Calculated properties

Compound, Symmetry, Case, Functional, Remark, Result, experiment
CdLuAlSe3Te, "P1, triclinic", -, HSE06 hybrid DFT, -, computed lowest direct bandgap 2.716 eV, -
Zr2TaNbO8F2, P2, -, OFR2, -, computed lowest direct bandgap 3.275 eV, -
Ca3MgO4, "Cmmm, orthorhombic", -0.8% axial strain in the [001] direction, DD-RSH-CAM, -, computed lowest direct bandgap 7.381 eV, -
KSc2BiO6, R3, at 8 GPa, DD-r²SCANH, -, computed lowest direct bandgap 3.700 eV, -
Ga4AlP3As2, R3m, -1.5% biaxial strain in the (10-10) plane, HSE06 hybrid DFT, -, computed lowest direct bandgap 2.026 eV, -
LiLa2NbO6, "P21/c, monoclinic", -0.5% isotropic strain within the (001) plane, DFT-LDA, -, computed lowest direct bandgap 3.477 eV, -
Na3BiS4, "I-43m, cubic", -, DFT-LDA, -, computed lowest direct bandgap 0.846 eV, -
In2Te2BrI, "Cm, monoclinic", -, DD-r²SCANH, -, computed lowest direct bandgap 2.587 eV, -
NaAg2GaCl6, "R3, rhombohedral", in the unit cell of NaAg2InCl6, evGW0@r²SCAN, -, computed lowest direct bandgap 4.522 eV, -
AgHg2GaS4, "I-42m, tetragonal", -1% isotropic strain within the (001) plane, DFT (PBEsol), doubtful: the gap is so narrow that the bands may be crossed or inverted, computed lowest direct bandgap 0.127 eV, -
Sc2InAlN4, "P4mm, tetragonal", -, M06-SX, -, computed lowest direct bandgap 1.807 eV, -
Hg3S2Se, P31m, -, r²SCAN0, -, computed lowest direct bandgap 1.038 eV, -
Ca2MgN2, "C2/m, monoclinic", in the unit cell of Ca2MnN2, HSE06 hybrid DFT, -, computed lowest direct bandgap 0.928 eV, -
chalcopyrite MgGeP2, -, under 1.5 GPa pressure, DFT (PBEsol), -, computed lowest direct bandgap 1.218 eV, "MgGeP2 (sphalerite, F-43m) at ambient pressure: band gap 2.0 eV"
LuTaS4, "C2/c, monoclinic", +1.5% axial strain in the [001] direction, HSE06 hybrid DFT, -, computed lowest direct bandgap 1.423 eV; strain energy E_s 1.967 meV per atom; stress along the uniaxial loading direction (positive for tension) 2.002 GPa, -
γ-InSe, "R3m, rhombohedral", -1.2% isotropic strain within the (0001) plane, DFT-LDA, -, computed lowest direct bandgap 0.370 eV, "unstrained InSe (rhombohedral, R3m): smallest direct gap 1.35 eV"